Calculated properties

According to r²SCAN+D4, HfTeSe in P3m1, #156 has an energy per unit area required to peel a layer from the bulk of 14.0 meV Å⁻² and an exfoliation energy without dispersion correction of 4.47 meV Å⁻².
According to r²SCAN+rVV10, RbWOBr4 in C2/m, #12 has an energy per unit area required to peel a layer from the bulk of 13.8 meV Å⁻² and an exfoliation energy without dispersion correction of 3.1 meV Å⁻².
At the r²SCAN+D4 level, alpha-GeS shows an energy per unit area required to peel a layer from the bulk of 26.9 meV Å⁻².
At the r²SCAN+rVV10 level, NiTe in R-3m, #166 shows an energy per unit area required to peel a layer from the bulk of 36.2 meV Å⁻² and an exfoliation energy without dispersion correction of 17.12 meV Å⁻².
According to r²SCAN+rVV10, NbWS4 in Pm, #6 has an energy per unit area required to peel a layer from the bulk of 24.8 meV Å⁻² and an exfoliation energy without dispersion correction of 5.45 meV Å⁻².
At the r²SCAN+rVV10 level, Sr2IrZn in R3m, #160 shows an energy per unit area required to peel a layer from the bulk of 36.2 meV Å⁻² and an exfoliation energy without dispersion correction of 28.3 meV Å⁻².
According to r²SCAN+rVV10, Ti2AsPo2 in R-3m, #166 has an energy per unit area required to peel a layer from the bulk of 23.42 meV Å⁻².
At the r²SCAN+U+rVV10 level, NiS2O6F2 in R-3, #148 shows an energy per unit area required to peel a layer from the bulk of 12.6 meV Å⁻².
At the r²SCAN+D4 level, WSeS in P-3m1 shows an energy per unit area required to peel a layer from the bulk of 20.7 meV Å⁻², a monolayer ionization potential of 5.64 eV, a net magnetic moment per unit area of a freestanding monolayer of 0 μB per nm², a calculated difference between the minimum direct gap and the fundamental band gap of the freestanding monolayer of 0.00 eV and a calculated band gap shift of the free-standing single layer relative to the bulk of 0.81 eV.
According to vdW-DF3-opt2, ZrTe5 in Cmcm, #63 has an energy per unit area required to peel a layer from the bulk of 18.19 meV Å⁻².
At the r²SCAN+D4 level, Hf3Te2 in I4/mmm shows an energy per unit area required to peel a layer from the bulk of 20.4 meV Å⁻² and an exfoliation energy without dispersion correction of 8.14 meV Å⁻².
According to vdW-DF-cx, GeS2 in P63mc has an energy per unit area required to peel a layer from the bulk of 19.5 meV Å⁻².